anisotropic Eliashberg theory in PBEsol run on ThSi2-type YSi₂ finished: superconducting temperature by anisotropic Eliashberg theory = 4.6 K
anisotropic Eliashberg theory in PBEsol run on cubic AlCoTcSi (F4̄3m) finished: superconducting temperature by anisotropic Eliashberg theory = 0.0 K
anisotropic Eliashberg theory in PBEsol run on hexagonal GaSrSi (P6₃/mmc) finished: superconducting temperature by anisotropic Eliashberg theory = 7.6 K
anisotropic Eliashberg theory in PBEsol run on tetragonal ThYLa₆ (P4/mmm) finished: superconducting temperature by anisotropic Eliashberg theory = 9.1 K
anisotropic Eliashberg theory in PBEsol run on tetragonal TiSb₂ (I4/mcm) finished: superconducting temperature by anisotropic Eliashberg theory = 0.0 K
anisotropic Eliashberg theory in PBEsol run on tetragonal PdSrGe₃ (I4mm) finished: superconducting temperature by anisotropic Eliashberg theory = 0.6 K; vs lab value: superconducting temperature = 1.49 K (BaNiSn3 type, heat capacity)
anisotropic Eliashberg theory in PBEsol run on trigonal AlCu₂Li₃ (P3̄m1) finished: superconducting temperature by anisotropic Eliashberg theory = 0.9 K
anisotropic Eliashberg theory in PBEsol run on trigonal Ti₃Se₄S₂ (P3̄m1) finished: superconducting temperature by anisotropic Eliashberg theory = 0.6 K
anisotropic Eliashberg theory in PBEsol run on CsCl-type CdSc finished: superconducting temperature by anisotropic Eliashberg theory = 0.0 K
anisotropic Eliashberg theory in PBEsol run on Li2AuIn (F-43m) finished: superconducting temperature by anisotropic Eliashberg theory = 0.3 K
anisotropic Eliashberg theory in PBEsol run on tetragonal Pd₂LaB₂C (I4/mmm) finished: superconducting temperature by anisotropic Eliashberg theory = 1.3 K; vs lab value: superconducting temperature = 1.8 K (LuNi2B2C type)
anisotropic Eliashberg theory in PBEsol run on hexagonal TcZr₆Te₂ (P6̄2m) finished: superconducting temperature by anisotropic Eliashberg theory = 6.4 K
anisotropic Eliashberg theory in PBEsol run on tetragonal Au₂SrSi₂ (I4/mmm) finished: superconducting temperature by anisotropic Eliashberg theory = 0.4 K
anisotropic Eliashberg theory in PBEsol run on Li4Si2H (Cmmm) finished: superconducting temperature by anisotropic Eliashberg theory = 0.0 K
anisotropic Eliashberg theory in PBEsol run on orthorhombic AlYC (Cmcm) finished: superconducting temperature by anisotropic Eliashberg theory = 0.0 K
anisotropic Eliashberg theory in PBEsol run on La2PI (R-3m) finished: superconducting temperature by anisotropic Eliashberg theory = 0.0 K
anisotropic Eliashberg theory in PBEsol run on hexagonal PdZr₆Sb₂ (P6̄2m) finished: superconducting temperature by anisotropic Eliashberg theory = 0.2 K
anisotropic Eliashberg theory in PBEsol run on tetragonal ZnHgAg₂ (P4/mmm) finished: superconducting temperature by anisotropic Eliashberg theory = 0.1 K
anisotropic Eliashberg theory in PBEsol run on trigonal Lu₂NH₂ (P3̄m1) finished: superconducting temperature by anisotropic Eliashberg theory = 0.0 K
anisotropic Eliashberg theory in PBEsol run on SrGaN (P4/nmm) finished: superconducting temperature by anisotropic Eliashberg theory = 0.0 K
anisotropic Eliashberg theory in PBEsol run on pyrite-type RhSe₂ finished: superconducting temperature by anisotropic Eliashberg theory = 10.6 K; vs lab value: superconducting temperature = 6 K (C2)
anisotropic Eliashberg theory in PBEsol run on tetragonal ZnRuLu₂ (P4/mmm) finished: superconducting temperature by anisotropic Eliashberg theory = 0.2 K
anisotropic Eliashberg theory in PBEsol run on half-Heusler BiNiMg (F4̄3m) finished: superconducting temperature by anisotropic Eliashberg theory = 0.0 K
anisotropic Eliashberg theory in PBEsol run on tetragonal Pb₃InAu₂ (P4̄m2) finished: superconducting temperature by anisotropic Eliashberg theory = 1.6 K
anisotropic Eliashberg theory in PBEsol run on tetragonal In₂PtPdBa (I4mm) finished: superconducting temperature by anisotropic Eliashberg theory = 0.2 K
anisotropic Eliashberg theory in PBEsol run on tetragonal CuTh₂ (I4/mcm) finished: superconducting temperature by anisotropic Eliashberg theory = 3.2 K; vs lab value: superconducting temperature = 3.49 K
anisotropic Eliashberg theory in PBEsol run on tetragonal BeRe₂Si (P4mm) finished: superconducting temperature by anisotropic Eliashberg theory = 0.0 K
anisotropic Eliashberg theory in PBEsol run on hexagonal GaTa₃B₄ (P6̄m2) finished: superconducting temperature by anisotropic Eliashberg theory = 0.5 K
anisotropic Eliashberg theory in PBEsol run on hexagonal CdPdBa (P6₃/mmc) finished: superconducting temperature by anisotropic Eliashberg theory = 0.0 K
anisotropic Eliashberg theory in PBEsol run on MoCoP2 (P63/mmc) finished: superconducting temperature by anisotropic Eliashberg theory = 1.8 K
anisotropic Eliashberg theory in PBEsol run on B2 ScZn (Pm-3m) finished: superconducting temperature by anisotropic Eliashberg theory = 0.1 K
anisotropic Eliashberg theory in PBEsol run on cubic Pt₃Pd (Pm3̄m) finished: superconducting temperature by anisotropic Eliashberg theory = 0.6 K